Simulation summary

Compound & System & Theory & Remark & Ferroelectric switching energy barrier [meV per formula unit] & ΔE between final and initial polarization states, E_final − E_initial, with dopants kept on their original sites [meV per formula unit] & Spontaneous polarization Ps (half the switched charge along c) [μC/cm2] \\
\hline
wurtzite-type AlN with zinc substituted on 8.33% and zirconium on 8.33% of the cation sites & ε = -1% (biaxial), (0001) film, Al₄₀Zn₄Zr₄N₄₈ SQS supercell, collective wurtzite-to-wurtzite inversion via the layered-hexagonal geometry & GGA-PBEsol & not checked against measurements & 391.3 & 2.0 & 129.5 \\